First-principles data

According to r2SCAN+rVV10, potassium titanium arsenide (KTiAs) in P4/nmm, No. 129 has a mass density of 3.59 g cm⁻³, a decomposition energy ΔEd (compound minus competing phases) of 113 meV atom⁻¹, a cohesive energy of 3.67 eV per atom and a DOS at the Fermi level of 0.28 per eV per atom. At the Boltzmann equation in PET-MAD, on a structure that the potential relaxed and DFT didn't level, La2O2Se in P-3m1 (temperature: 300, grain: 50) shows a wave-like tunneling fraction of κL at 300 K from the Boltzmann transport equation with a machine learning potential of 1.34 %, a MLIP-BTE ratio of four-phonon to total scattering for heat-conducting modes at T = 300 K of 6.1 %, a phonon mean free path at 50% cumulative lattice thermal conductivity at 300 K (BTE, machine-learning potential) of 34.5 nm, an aa component of the lattice thermal conductivity tensor at 300 K (phonon Boltzmann equation, ML interatomic potential) of 8.76 W/m·K, a bb component of the lattice thermal conductivity tensor at 300 K (BTE with MLIP force constants) of 8.76 W/m·K and a κL,c(300 K) from MLIP + phonon BTE of 7.27 W/m·K.